Compound, Symmetry, System, Functional, Average binding energy of interstitial Li [eV/atom], V_avg for Li intercalation [V], Relative volume change on filling with lithium [%], Number of Li atoms inserted per formula unit
IrO₂ (iridium oxide), P4₂/mnm, element: Li, r2SCAN, 1.82, 1.82, 17.8, 1